Simulation summary

| Crystal | Symmetry | Functional | Energy separation between the two highest valence bands [eV] |
|---|---|---|---|
| PON3H6 | P2_1/c | r²SCAN+rVV10 | 0.00 |